Simulation summary

At the LAK level, CsCl-type NiBe (r2SCAN structure) (remark: the lattice has imaginary phonons at 295 K in one or more functionals) shows an average carrier speed at the Fermi level of 6.92 ×10⁵ m/s.

At the r2SCAN + SOC level, In9 Ni13 (C2/m) (r2SCAN structure, axes b < c < a) shows an average carrier speed at the Fermi level of 3.33 ×10⁵ m/s.

At the LAK level, Ca1 Zn2 (Imma) (r2SCAN structure, axes a < b < c) shows an average carrier speed at the Fermi level of 6.97 ×10⁵ m/s.

According to HSE06, D03 Cu3Al (r2SCAN structure) (remark: the lattice has imaginary phonons at 295 K in one or more functionals) has an average carrier speed at the Fermi level of 15.1 ×10⁵ m/s.

According to r2SCAN + SOC, Cu1 Hf4 P1 (P4/mcc) (r2SCAN structure) has an average carrier speed at the Fermi level of 3.06 ×10⁵ m/s.

According to PBEsol, C14 YOs2 (r2SCAN structure) has an average carrier speed at the Fermi level of 3.40 ×10⁵ m/s.

According to PBEsol, arsenopyrite-type CoSb2 (r2SCAN structure, axes b < a < c) has an average carrier speed at the Fermi level of 3.00 ×10⁵ m/s.

According to PBEsol, Ni3 Si4 Zr2 (Cmce) (r2SCAN structure, axes a < c < b) has an average carrier speed at the Fermi level of 3.70 ×10⁵ m/s.

At the PBEsol level, half-Heusler MgPdSb (r2SCAN structure) shows an average carrier speed at the Fermi level of 8.80 ×10⁵ m/s.

At the r2SCAN + SOC level, HfBe2 (P6/mmm) (r2SCAN structure) (remark: the lattice has imaginary phonons at 295 K in one or more functionals) shows an average carrier speed at the Fermi level of 5.60 ×10⁵ m/s.

According to PBEsol, D022 NbNi3 (r2SCAN structure) has an average carrier speed at the Fermi level of 4.71 ×10⁵ m/s.

At the LAK level, PtGe2 (Pnnm) (r2SCAN structure, axes c < a < b) shows an average carrier speed at the Fermi level of 6.45 ×10⁵ m/s.

According to PBEsol, Sb3 Zn1 Zr5 (P63/mcm) (r2SCAN structure) has an average carrier speed at the Fermi level of 3.43 ×10⁵ m/s.

According to HSE06, Nb1 P1 V1 (Pnma) (r2SCAN structure, axes b < a < c) has an average carrier speed at the Fermi level of 5.24 ×10⁵ m/s.

At the LAK level, Ti6O (P-31c) (r2SCAN structure) shows an average carrier speed at the Fermi level of 2.50 ×10⁵ m/s.

At the r2SCAN + SOC level, Y3NiAl3Ge2 (P-62m) (r2SCAN structure) shows an average carrier speed at the Fermi level of 4.52 ×10⁵ m/s.